{"formula": "the first transition state in the aqueous cleavage of the Si-N bond of Si(NH2)3-NHSiF3 (a cluster model of silicon nitride) by HF", "case": "3 further explicit waters, etchant at 1 mol/L, associative path; at this point: Si-F forms", "xc": "ωB97M-V/SMD//B3LYP-D4", "WBI(Si–N_leaving)": 0.71, "intrinsic atomic orbital (IAO) charge on the Si center [e]": 1.77, "intrinsic atomic orbital (IAO) charge of the departing nitrogen [e]": -1.22, "Wiberg bond index (WBI) for the incipient Si–F bond": 0.11}
{"formula": "amorphous indium-zinc oxide (1:3 In:Zn)", "case": "O atom (neighbours Zn at 1.97 Å (which has 4 O), Zn at 1.99 Å (4 O), Zn at 2.00 Å (4 O), Zn at 2.06 Å (4 O); 2.39 Å from the defect) at interstitial H (charge 0; as H on metal; nearest metals Zn at 1.7 Å, Zn at 2.0 Å, Zn at 2.0 Å, Zn at 2.7 Å and Zn at 3.1 Å)", "xc": "r2SCAN", "remark": "a learned potential made the glass; the structure isn't a minimum in HSE06; this form is never the stable one in HSE06", "site-projected s spin magnetisation (PAW sphere) [electrons]": 0.005, "spin-up minus spin-down p occupancy of the atom's PAW sphere [electrons]": 0.075}
{"formula": "the gas-phase protolysis TiCl4 + CH3CH(CH3)OH → Ti(CH3CH(CH3)O)Cl3 + HCl", "xc": "PBE0-D3(BJ)//ωB97X-D3(BJ)", "remark": "the same calculation in ωB97M-V missed its lab check on activation energies", "enthalpy of the singlet transition state relative to the separated reactants at 298 K [kJ mol⁻¹]": 4.5}
{"formula": "amorphous SiO2 surface bearing 4.1 OH groups per nm²", "case": "reaction O-H* + SiMe3(NMe2) → O-SiMe3* + HNMe2 (first ligand exchange), 1.45 nm² surface cell", "xc": "r²SCAN+rVV10", "remark": "one patch of a glass that a learned potential made; the saddle covers only a later part of the step", "zero-point contribution to the forward activation energy, from the start of the path [eV]": 0.00, "zero-point energy correction to the transition-state energy relative to the separated reactants [eV]": 0.03}
{"formula": "reaction MoH2(Cp)* → MoH2* + (Cp)* on Mo(321)", "xc": "RPBE//rev-vdW-DF2", "remark": "this method puts whole depositions too far uphill", "reaction energy with each species adsorbed separately [eV]": -0.70}
{"formula": "gas-phase dissociative ionization e⁻ + n-C3F7OCH3 → C2F5 + CH3OCF2⁺ + 2 e⁻", "case": "parent molecule: heptafluoropropyl methyl ether", "xc": "B2GP-PLYP-D3(BJ)//ωB97X-D3(BJ)", "remark": "this method's mean absolute error is over its lab check's limit", "minimum energy thermochemically required for the reaction at 0 K [eV]": 10.99}
{"formula": "amorphous TiO2 with 4.1 OH per nm²", "case": "reaction O-H* + MoO2Cl2 → O-MoO2Cl* + HCl at a full inhibitor layer of butylphosphonic acid (bound by BuPO3H2 + OH* → PC4H10O3* + H2O; 3.4 per nm²), 1.46 nm² cell", "xc": "HSE06-D3(BJ)//r²SCAN+rVV10", "remark": "not checked against measurements; one patch of a glass that a learned potential made; the separated products may be too high", "overall reaction energy, separated reactants to separated products [eV]": 1.69}
{"formula": "amorphous mixed oxide of indium, gallium and zinc in the atomic proportions 2:1:1", "case": "O atom (bonded to 3 In at 2.04 to 2.06 Å), defect-free, melt-quenched sample 4", "xc": "r²SCAN with semicore states", "remark": "such values missed their lab check; a learned potential made the glass", "C_Q(¹⁷O) [MHz]": 4.79}
{"formula": "TiF2* → TiF* + F* on the Al-terminated Al3Ti(110) surface", "xc": "RPBE//rev-vdW-DF2", "forward activation barrier from the adsorbed reactant [eV]": 0.76}
{"formula": "gas-phase dissociation InMe3(C2H4)⁺ → InMe2(C2H4)⁺ + CH3", "xc": "ωB97M-V//ωB97X-D3(BJ)", "remark": "not checked against measurements", "ΔE of dissociation at 0 K [eV]": 0.44}
{"formula": "an adlayer of atomic Ta on Al-terminated Al3Ta(110)", "case": "1.4 nm² cell", "xc": "rev-vdW-DF2", "remark": "not checked against measurements; the surface itself rearranges", "average formation energy per adsorbed species at 17.9 per square nanometre, referred to solid tantalum [eV]": 0.65}
{"formula": "the aqueous cleavage of the Si-Ge bond of SiH(OH)2-GeH3 (a cluster model of SiGe) by OH⁻", "case": "3 further explicit waters, etchant at 1 mol/L, associative path", "xc": "PBE0-D3(BJ)/SMD//B3LYP-D4", "remark": "this method missed its lab check", "Gibbs energy change ΔG for forming the prereaction complex from the separated reactants at 25 °C [kJ mol⁻¹]": -12.1, "relative Gibbs energy of TS1 (Si-O formation, 25 °C, separated reactants taken as zero) [kJ mol⁻¹]": 38.8, "relative Gibbs energy of intermediate 1 (adduct, 25 °C, separated reactants = 0) [kJ mol⁻¹]": 8.1, "Gibbs free energy change at 25 °C from the separated reactants to the second intermediate, with the bond broken and a new group bonded to the central atom [kJ mol⁻¹]": -43.0, "relative Gibbs energy of the third transition state (hydrogen transfer, 25 °C, separated reactants = 0) [kJ mol⁻¹]": -20.9, "free energy of the product complex with respect to the isolated reactants at 25 °C [kJ mol⁻¹]": -96.7}